We ran r2SCAN on Te incorporated on the S sublattice in InS (#58) (1/16 substitution) and found that its cell parameter a is 4.758 Å, its lattice constant b is 10.73 Å, its lattice parameter c is 3.993 Å, its mean dopant–neighbour distance over the 3 closest atoms is 2.819 Å and its ΔV/V (per-atom volumes) is 2.611 %.